Calculated properties

formula, symmetry, system, functional, remark, result
gaseous As(SH)2, -, name: bis(sulfanyl)arsenic, ωB97X-D3(BJ), -, zero-point energy 0.525 eV; lowest harmonic wavenumber 150 cm-1; highest harmonic wavenumber 2750 cm-1
amorphous Al2O3 with 7.2×10¹⁴ OH/cm², -, "reaction O-H* + MoO2Cl2 → O-MoO2Cl* + HCl at a full inhibitor layer of hexafluoroacetylacetone (enol) (bound by Hhfac + OH* → C5HO2F6* + H2O; 2.7 per nm²), 1.11 nm² cell", optB88-vdW//r²SCAN+rVV10, not checked against measurements; one patch of a glass that a learned potential made; the slab has a lower form, transition-state energy (relative to the separated reactants) 0.89 eV; activation barrier (from the adsorbed state) 1.47 eV; reaction energy (from the separated reactants to the adsorbed products) 0.23 eV; reaction energy (from the separated reactants to the separated products) 0.39 eV
B19 AuCd, -, "(110) top surface, current along [001], single crystal with fully diffuse surfaces", r²SCAN + a Boltzmann size-effect model, not checked against measurements; its bulk resistivity comes from a calculation that missed its lab check, square-wire resistivity at 295 K (5 nm wide) 30.3 μΩ cm; square-wire resistivity at 295 K (10 nm wide) 18.8 μΩ cm; square-wire resistivity at 295 K (20 nm wide) 13.2 μΩ cm
tetragonal Pt5CdP, #123, r2SCAN structure, r²SCAN+SOC, -, mean Fermi velocity 5.27 ×10⁵ m/s
α-cristobalite SiO2(101) with 2.4 OSiMe3 and 2.4 OH per nm², -, "reaction O-H* + HfCl4 → O-HfCl3* + HCl (first ligand exchange), 1.63 nm² cell", transition-state theory on rev-vdW-DF2//r²SCAN+rVV10, r2SCAN+rVV10 missed its lab check on barriers; the products lie above the transition state, "log10 of the rate constant of crossing the barrier in s⁻¹ (from the adsorbed state, 300 °C) 8.4; log10 of the rate constant of crossing the barrier in s⁻¹ (from the adsorbed state, 400 °C) 9.0"
amorphous Si3N4 with 4.3 NH2 and 4.3 NH per nm², -, "W(CO)6 adsorbed, 1.16 nm² cell", transition-state theory on rev-vdW-DF2//r²SCAN+rVV10, not checked against measurements; one patch of a glass that a learned potential made; the slab has a lower form, log10 of the rate constant of molecular desorption in s⁻¹ (150 °C) 12.6
AlN, -, "Cl_N, in its lowest form at each charge", hybrid DFT (HSE06), not checked against measurements, transition level above valence band (+1/0) 5.09 eV; pressure coefficient of the transition level's height above the valence band (+1/0) -8 meV/GPa; pressure coefficient of the transition level's depth below the conduction band (+1/0) 51 meV/GPa
"amorphous mixed oxide of indium, gallium and zinc in the atomic proportions 1:1:4", -, "In atom (bonded to 5 O; to 6 O without the defect; 2.69 Å from the defect) at interstitial H (charge -1; as a hydroxyl; nearest metals Zn at 2.2 Å, Zn at 2.7 Å, In at 2.7 Å, Zn at 2.7 Å and Zn at 2.8 Å)", DFT (r2SCAN), "such values missed their lab check, which had only other elements; a learned potential made the glass; it may ionize in a larger cell; metals trap two of the electrons, and in HSE06 such forms are almost never as stable as charge +1; the sign means little, as η is near 1", quadrupole coupling C_Q of ¹¹⁵In 151 MHz; field-gradient asymmetry η 0.94
aqueous-phase [Ni(NO2)(H2O)4]+, -, "distorted octahedral, triplet, ligand bound by 2 O; ligand, in any protonation state: nitrite", B3LYP-D4/C-PCM with no outer waters, -, O-H bond length of the most positive H 0.972 Å; zero-point energy 288.1 kJ/mol; coordination number of Ni 6
clean TiN(100), -, "reaction MoO2Cl2 → MoO2Cl* + Cl* at a full inhibitor layer of thiophene (bound by thiophene → C4H3S* + ½ H2; 3.9 per nm²), less one molecule per cell,, 1.78 nm² cell", r²SCAN+rVV10, "not checked against measurements; its electronic state is in doubt; the inhibitors move aside, over an unknown barrier", "transition-state energy (relative to the separated reactants) -3.48 eV; shift of the transition-state energy by the inhibitor (inhibited less uninhibited surface, each at its best site) 0.47 eV; reaction energy (from the separated reactants to the adsorbed products) -3.95 eV"
clean Cu(111), -, "reaction Ru(EtCp)2 → C14H17Ru* + H* (by C-H scission; Ru(EtCp)2 = bis(ethylcyclopentadienyl)ruthenium) at a full inhibitor layer of 2,2,6,6-tetramethyl-3,5-heptanedione (enol) (bound by Hthd → C11H19O2* + ½ H2; 1.3 per nm²), less one molecule per cell,, 1.48 nm² cell, gas at 10 Pa", transition-state theory on optB88-vdW//r²SCAN+rVV10, "not checked against measurements; an unconfirmed saddle; assumes that the H is carried off; no path to this product was searched; the inhibitors move aside, over an unknown barrier; with estimated vibrations", "log10 of the net rate per site in s⁻¹, ignoring competing reactions (150 °C) -4.0; log10 of the net rate per site in s⁻¹, ignoring competing reactions (250 °C) -3.0; log10 of the net rate per site in s⁻¹, ignoring competing reactions (350 °C) -2.5"
monoclinic HfO2, #14, "(H_i + Al_Hf) complex, net spin 1 μB at charge -1 and 0 μB at charge -2, in a metastable form at charge -1", DFT (r2SCAN), "one charge is never the lowest (negative U); it has rearranged away from the named sites; one vibration describes it poorly; the host also self-traps holes; such barriers missed their lab check, and real ones can be far lower", Marcus capture barrier (hole capture at charge -2) 0.02 eV
clean W(110), -, "reaction MoOCl4 → MoOCl3* + Cl* at a full inhibitor layer of butylphosphonic acid (bound by BuPO3H2 → PC4H10O3* + ½ H2; 5.4 per nm²), less one molecule per cell,, 1.48 nm² cell", optB88-vdW//r²SCAN+rVV10, "not checked against measurements; the adsorbed precursor is ionized, so this holds only at about one per cell; the inhibitors move aside, over an unknown barrier; the reference layer relaxed to a lower form", activation barrier (from the adsorbed state) 1.23 eV
polar orthorhombic ZrO2 containing Sn on 6.25% of cation sites and uncompensated V_O on 1.56% of O sites, -, "stress-free, one quasi-random Zr30Sn2O63 cell, single domain, axis 1 the long one and 3 along the polarization as counted from fluorite", hybrid DFT (HSE06), not checked against measurements, elastic constant C44 83 GPa; elastic constant C55 69 GPa; elastic constant C66 107 GPa
monoclinic (P21/c) ZrO2 with La on 6.25% of the cation sites and compensating vacancies on 1.56% of the O sites, -, "clamped to the polar phase's (111) plane at 0% biaxial strain, in its own lowest orientation, one quasi-random Zr30La2O63 cell", r²SCAN+rVV10, the monoclinic phase is strongly distorted, density 6.193 g/cm³; effective polar phonon frequency 323 cm-1
gas-phase reaction GaH2(NHMe) → GaH + MeNH2, -, -, PBE0-D3(BJ), -, magnitude of the transition state's imaginary frequency 1428 cm-1; Ga-H distance in the transition state (breaking bond) 1.626 Å; Ga-N distance in the transition state (breaking bond) 2.006 Å; N-H distance in the transition state (forming bond) 1.529 Å
amorphous In-Ga-Zn oxide (In:Ga:Zn = 1:3:2), -, "Zn atom (bonded to 4 O at 1.95 to 1.99 Å), defect-free, quenched sample 2", HSE06 on r²SCAN geometries, "such values missed their lab check; a learned potential made the glass; the sign means little, as η is near 1", quadrupole coupling C_Q of ⁶⁷Zn -10.6 MHz
wurtzite GaN with La on 41.7% of the cation sites, -, "stress-free, one quasi-random Ga28La20N48 cell, single domain", r²SCAN+rVV10, this method missed its lab check, "piezoelectric constant d33,f of a clamped film (along c) 7.02 pm/V"
the gas-phase dissociative ionization e⁻ + Co(CO)3 → Co(CO)2 + CO⁺ + 2 e⁻, -, -, r²SCAN-D4//ωB97X-D3(BJ), not checked against measurements; the double hybrid and the other functionals disagree, thermochemical threshold energy at 0 K 15.58 eV
"amorphous mixed oxide of indium, gallium and zinc in the atomic proportions 1:3:6", -, "O atom (neighbours Zn at 1.94 Å (which has 4 O), Zn at 1.95 Å (5 O), Zn at 1.97 Å (4 O), In at 2.08 Å (6 O)), defect-free, quenched sample 2, 1 eV broadening, energy scale calibrated to ZnO's measured peak", r²SCAN with a full core hole, such values missed their lab check; a learned potential made the glass, onset of the O K-edge absorption (where the cross-section reaches 0.25 Mb) 532.39 eV; centroid of the O K-edge absorption (over 528 to 548 eV) 538.70 eV; peak energy of the O K-edge absorption (1st of 2 peaks) 535.8 eV; peak energy of the O K-edge absorption (2nd of 2 peaks) 539.1 eV
the reaction AlH(CH3)Cl* → AlHCl* + CH3* on Al-terminated RuAl(100), -, -, optB88-vdW//rev-vdW-DF2, this method puts whole depositions too far uphill, reaction energy (each species adsorbed separately) 0.51 eV
"antipolar orthorhombic (Pbca) ZrO2 with Y on 12.5% of the cation sites and compensating vacancies on 3.12% of the O sites, with the dopants filling adjacent cation planes in turn, normal to the polar phase's c axis", -, "stress-free, Zr28Y4O62 cell", DFT (LDA), -, shortest edge of the pseudocubic cell 5.050 Å; middle edge of the pseudocubic cell 5.087 Å; longest edge of the pseudocubic cell 5.171 Å
one Ru solute atom at a substitutional site 1.9 Å under the FM Co(0001) surface, -, -, r²SCAN+rVV10 on rescaled rev-vdW-DF2 geometries, the same calculation in rev-vdW-DF2 missed its lab check on pure metals, "substitution energy (Ru taken from solid Ru, Co returned to ferromagnetic solid Co) 0.73 eV; segregation energy (from the like site 4.0 Å deep, negative if this site is favored) 0.08 eV"
InGaZnO4 in the amorphous phase, -, "O atom (bonded to 2 In, 1 Ga and 1 Zn; 2.76 Å from the defect) at interstitial H (charge -1; as H on metal; nearest metals Ga at 1.6 Å, Zn at 1.7 Å, In at 2.9 Å, Zn at 3.0 Å and Zn at 3.5 Å)", LAK on r²SCAN geometries, "such values missed their lab check; a learned potential made the glass; usually not the lowest form at this charge; includes a lasting rearrangement of the glass; the sign means little, as η is near 1", quadrupole coupling C_Q of ¹⁷O -2.65 MHz